Ta3SiGe4 in P-43m by BEEF-vdW => volume 25 Å³ per atom
intermetallic Y2Au2Zn3 in C2/m, monoclinic by PBEsol => volume 19 Å³ per atom